At the r²SCAN+rVV10 level, a free-standing (101) film of 4 cation layers cut from polar orthorhombic (Pca21) Hf0.5Zr0.5O2 (polar axis c, Hf and Zr in alternate planes, with 1 × (OH⁻ added on the positive face and H⁺ added on the negative face) per 37 Å² cell) (remark: not checked against measurements) shows a layer-resolved ECoN, cation layer 1 from the positive (P+) polar surface of 5.1, a layer-resolved ECoN, cation layer 2 from the positive (P+) polar surface of 6.6, a layer-resolved ECoN, cation layer 3 from the positive (P+) polar surface of 6.6 and a layer-resolved ECoN, cation layer 4 from the positive (P+) polar surface of 5.1.

According to r²SCAN+rVV10, a substrate-free HfO2 film with a thickness of 8 cation layers, cut parallel to the (101) plane of the polar Pca21 crystal (bulk P along [001], NH-substituted surfaces (3 O replaced per 36 Å² on each)) (remark: not checked against measurements; it may have no barrier to the lower form; only metastable) has a layer-resolved ECoN, cation layer 1 from the positive (P+) polar surface of 4.9, a layer-resolved ECoN, cation layer 2 from the positive (P+) polar surface of 6.1, a layer-resolved ECoN, cation layer 3 from the positive (P+) polar surface of 6.3, a layer-resolved ECoN, cation layer 4 from the positive (P+) polar surface of 6.2, a layer-resolved ECoN, cation layer 5 from the positive (P+) polar surface of 6.1 and a layer-resolved ECoN, cation layer 6 from the positive (P+) polar surface of 6.6.